Simulation summary

Ga2O3 in the amorphous phase, Ga atom (bonded to 4 O; 3.24 Å from the defect) at an O vacancy holding one H (charge -1; as H on metal; the missing O was bonded to 3 Ga; nearest metals Ga at 1.9 Å, Ga at 1.9 Å, Ga at 2.0 Å, Ga at 2.6 Å and Ga at 3.2 Å) by r2SCAN (remark: not checked against measurements; a learned potential made the glass; metals trap two of the electrons; without the cell's charged background, about 0.2 eV higher per unit of positive charge; with the core hole its sign may differ) => initial-state Ga 1s core-level shift (CLS) from the mean Ga binding energy in the defect-free film 0.14 eV, initial-state Ga 1s core-level binding energy shift relative to the same atom in the defect-free structure 0.02 eV